{"formula": "NiV(PO4)2", "sg": "P21/m", "xc": "r²SCAN+U", "bulk modulus divided by modulus of rigidity": 1.26, "speed of longitudinal sound waves [km s⁻¹]": 6.33, "S-wave velocity V_S [km s⁻¹]": 3.93, "v_m [km s⁻¹]": 4.33, "Θ_D [K]": 578, "minimum phonon thermal conductivity [W/mK]": 1.6}